compound  space group  method  magnetic moment [μB per atom]
YGe64  P-43m  DFT-r2SCAN  0.00